Simulation summary

Within LAK on r2SCAN geometries, a Zn atom (bonded to 4 O; 3.31 Å from the defect) at interstitial H (charge -1; as H on metal; nearest metals Zn at 1.6 Å, Zn at 1.7 Å, Ga at 3.0 Å, In at 3.1 Å and Zn at 3.1 Å) in InGaZnO4 in a low-density amorphous state at 5.24 g/cm³ (remark: such values missed their lab check; a learned potential made the glass; usually not the lowest form at this charge; includes a lasting rearrangement of the glass) is found to have a nuclear quadrupole coupling constant C_Q of ⁶⁷Zn of -12.1 MHz.